Simulation summary

MgCdCu2O4 (space group Cmmm)
functional: DFT-LDA
density of states N(E) averaged over approximately E<sub>F</sub> ± 0.4 eV: 0.384 states/eV per atom

Ti<sub>2</sub>VMoC<sub>4</sub> (space group R3m)
functional: rev-vdW-DF2
density of states N(E) averaged over approximately E<sub>F</sub> ± 0.4 eV: 0.435 states/eV per atom